[ωB97M-V//ωB97X-D3(BJ)] formation of the I⁺ fragment ion from gaseous SnBrI₃⁺ by neutral loss of SnBrI₂ (remark: not checked against measurements): 0 K dissociation energy = 3.23 eV